First-principles data

formula; symmetry; system; method; remark; result
hexagonal Sc3CoAl3Ga2; P-62m; -; LDA; -; D(E) averaged from about 0.2 eV below to about 0.2 eV above EF 0.409 states/eV per atom
tetragonal WPd3; I4/mmm; at 5 GPa; optB86b-vdW; -; "D(E) averaged from about 0.2 eV below to about 0.2 eV above EF 0.662 states/eV per atom; average band velocity magnitude at EF 3.909 10⁵ m/s"
tetragonal SrCuSn; P4/nmm; -; r²SCAN+SOC; -; D(E) averaged from about 0.2 eV below to about 0.2 eV above EF 0.496 states/eV per atom
monoclinic AuAgSb4; P2/m; -; LDA (VWN); -; D(E) averaged from about 0.2 eV below to about 0.2 eV above EF 0.546 states/eV per atom
CaYB2O6; R-3; on the lattice of BaYB2O6; HISS; doubtful: the average over energy may be far from the value at the Fermi level itself, and can even change the other way; D(E) averaged from about 0.2 eV below to about 0.2 eV above EF 0.700 states/eV per atom
tetragonal VAu2; I4/mmm; -; HISS; not the ground state; "D(E) averaged from about 0.2 eV below to about 0.2 eV above EF 0.288 states/eV per atom; spin polarisation near the Fermi level -20.40 %; largest single-site spin moment (m_max) 2.695 μ_B"
cubic Ti6MoSn; Pm-3; -; PBEsol; -; D(E) averaged from about 0.2 eV below to about 0.2 eV above EF 1.822 states/eV per atom
rutile VO2; P42/mnm; +1.5% biaxial strain in the (110) plane; v2-sregTM; -; "D(E) averaged from about 0.2 eV below to about 0.2 eV above EF 0.505 states/eV per atom; spin polarisation near the Fermi level 99.98 %; largest single-site spin moment (m_max) 1.101 μ_B"
rhombohedral InGa4AsSb4; R3m; -; HSE06; -; D(E) averaged from about 0.2 eV below to about 0.2 eV above EF 0.023 states/eV per atom
orthorhombic CsNa2Bi; Pmmn; -1.5% uniaxial strain along [010], other dimensions held; PBEsol; -; "D(E) averaged from about 0.2 eV below to about 0.2 eV above EF 0.139 states/eV per atom; energy difference ΔE with respect to the unstrained lattice 0.546 meV per atom; uniaxial tensile stress (negative in compression) -0.301 GPa"
hexagonal Cd3SeC3; P-6m2; -; PBEsol; -; D(E) averaged from about 0.2 eV below to about 0.2 eV above EF 0.304 states/eV per atom
tetragonal Hf2GaSb3; P-4m2; -; PBEsol; -; "D(E) averaged from about 0.2 eV below to about 0.2 eV above EF 0.366 states/eV per atom; unscreened plasma energy averaged over polarisation directions 4.040 eV; intraband plasma frequency ωp (E ∥ ab) 4.699 eV; (ρλ)_avg over directions 20.43 10⁻¹⁶ Ω m²; ab-plane ρ × λ 15.13 10⁻¹⁶ Ω m²"
orthorhombic FeN2; Pnnm; on the lattice of RuN2; PBEsol+SOC; -; "D(E) averaged from about 0.2 eV below to about 0.2 eV above EF 1.187 states/eV per atom; largest single-site spin moment (m_max) 1.692 μ_B; highest atom-resolved orbital moment mL in absolute value 0.059 μ_B"
tetragonal Zr4LiZn3; P4/mmm; -; LDA (VWN); -; D(E) averaged from about 0.2 eV below to about 0.2 eV above EF 0.660 states/eV per atom
trigonal AgHg2Cu3; P-3m1; -; r2SCAN; -; D(E) averaged from about 0.2 eV below to about 0.2 eV above EF 0.277 states/eV per atom
Ta2SiGe3; Cm; -; HSE06; -; D(E) averaged from about 0.2 eV below to about 0.2 eV above EF 0.228 states/eV per atom
FePdRhGe; F-43m; -; PBEsol+SOC; -; "D(E) averaged from about 0.2 eV below to about 0.2 eV above EF 1.025 states/eV per atom; largest single-site spin moment (m_max) 2.911 μ_B; highest atom-resolved orbital moment mL in absolute value 0.073 μ_B"
cubic SrLaZnIn; F-43m; on the lattice of CaLaZnIn; r2SCAN; -; "D(E) averaged from about 0.2 eV below to about 0.2 eV above EF 0.605 states/eV per atom; average band velocity magnitude at EF 3.516 10⁵ m/s; unscreened plasma energy averaged over polarisation directions 2.723 eV; (ρλ)_avg over directions 29.88 10⁻¹⁶ Ω m²"
Sc2HfZn6; P6/mmm; -; WC; -; D(E) averaged from about 0.2 eV below to about 0.2 eV above EF 0.741 states/eV per atom
monoclinic Nb2Ta3; C2/m; on the lattice of Nb2Mo3; mBEEF; -; D(E) averaged from about 0.2 eV below to about 0.2 eV above EF 1.250 states/eV per atom
monoclinic Hg4S2SeTe; Cm; on the lattice of Pb4S2SeTe; PBEsol; -; D(E) averaged from about 0.2 eV below to about 0.2 eV above EF 0.135 states/eV per atom
monoclinic PtAu3; C2/m; -; HSE06; -; "D(E) averaged from about 0.2 eV below to about 0.2 eV above EF 0.291 states/eV per atom; average band velocity magnitude at EF 9.750 10⁵ m/s"
tetragonal MnCoGa; I4mm; -; PBEsol; -; "D(E) averaged from about 0.2 eV below to about 0.2 eV above EF 0.987 states/eV per atom; average band velocity magnitude at EF 2.339 10⁵ m/s; spin polarisation near the Fermi level -48.43 %; G_VRH 40.46 GPa; E_Hill 108.4 GPa; second-order elastic constant C11 108.8 GPa"
rhombohedral CuInSn; R-3m; -; HSE06; -; D(E) averaged from about 0.2 eV below to about 0.2 eV above EF 0.312 states/eV per atom
D0a NbNi3; -; +1% uniaxial strain along [010]; PBEsol; -; "D(E) averaged from about 0.2 eV below to about 0.2 eV above EF 0.665 states/eV per atom; energy difference ΔE with respect to the unstrained lattice 1.146 meV per atom; uniaxial tensile stress (negative in compression) 2.978 GPa"
hexagonal YPt2Ga3; P6/mmm; -; optB88-vdW; -; D(E) averaged from about 0.2 eV below to about 0.2 eV above EF 0.357 states/eV per atom
Ta2Li; P21/m; on the lattice of Ta2Cu; r2SCAN; -; D(E) averaged from about 0.2 eV below to about 0.2 eV above EF 1.001 states/eV per atom
orthorhombic WMo3C4; Pmm2; -; TM; -; D(E) averaged from about 0.2 eV below to about 0.2 eV above EF 0.195 states/eV per atom
Rh2CuPb; Fm-3m; -; PBEsol; -; "D(E) averaged from about 0.2 eV below to about 0.2 eV above EF 0.401 states/eV per atom; average band velocity magnitude at EF 5.088 10⁵ m/s"
trigonal TaWSe3Te; P3m1; +3% biaxial strain in the (0001) plane; HSE06; -; D(E) averaged from about 0.2 eV below to about 0.2 eV above EF 0.378 states/eV per atom
HfMo2N2; Immm; -; r2SCAN; -; "D(E) averaged from about 0.2 eV below to about 0.2 eV above EF 0.438 states/eV per atom; unscreened plasma energy averaged over polarisation directions 4.394 eV; (ρλ)_avg over directions 11.91 10⁻¹⁶ Ω m²"
rhombohedral Ba2PdCu; R3m; -; LDA; -; "D(E) averaged from about 0.2 eV below to about 0.2 eV above EF 0.898 states/eV per atom; average band velocity magnitude at EF 3.241 10⁵ m/s"